Computed values

Calculations on an O atom (bonded to 3 In and 1 Zn at 1.89 to 2.27 Å) in InGaZnO4 (amorphous) (defect-free, melt-quenched sample 8) with r2SCAN with semicore states (remark: such values missed their lab check; a learned potential made the glass) yield a nuclear quadrupole coupling constant C_Q of ¹⁷O of 2.14 MHz.